1. Ba2AlTaO6 (Fm-3m), electron carriers: HSE06+SOC maximum S²σ/τ at 300 K for abs(S) ≥ 100 μV/K 12 ×10¹⁰ W/(m K² s)